Q: What does HISS give for La2Cu2Sn (space group Cmmm, #65)?
A: The volume is 25 A^3/atom.

Q: What does r2SCAN give for WNbC2 (space group P31m, #157)?
A: The volume is 12 A^3/atom.

Q: What does MS0 give for Sc2CuSi2 (space group P4/mbm)?
A: The volume is 17 A^3/atom.

Task: estimate the SevenNet-l3i5 (machine-learned potential) result for Ta3Nb2Au (space group P4/mmm, #123) (remark: doubtful: it relaxed to a cell whose proportions differ from the given one's by over 8%).
Answer: volume 18 A^3/atom

Task: estimate the MACE-MPA-0 (machine-learned potential) result for V2InN (space group P6_3/mmc, #194).
Answer: volume 13 A^3/atom

Q: What does r2SCAN+D3(BJ) give for HfPbSe3Te (space group P3m1) (+0.8% biaxial strain in the (0001) plane)?
A: The volume is 28 A^3/atom.

Task: estimate the r2SCAN result for ordered Cd0.4Hg0.6S0.6Se0.4 (space group Imm2, #44) ((001) biaxial strain, ε = +2.4%).
Answer: volume 27 A^3/atom

Task: estimate the r2SCAN result for SrZn2Bi2 (space group C2/m, #12).
Answer: volume 29 A^3/atom

Task: estimate the OFR2 result for MgGa2Ge (space group P4/mmm) (remark: doubtful: it relaxed to a cell whose proportions differ from the given one's by over 8%).
Answer: volume 18 A^3/atom

Q: What does r2SCAN+D3(BJ) give for SOF2 (space group Pca2_1, #29)?
A: The volume is 16 A^3/atom.

Q: What does LDA give for SnBrI3 (space group P2_1, #4) (P = 4 GPa)?
A: The volume is 33 A^3/atom.

Q: What does OFR2 give for Ta2Al3Si (space group Fmmm, #69)?
A: The volume is 20 A^3/atom.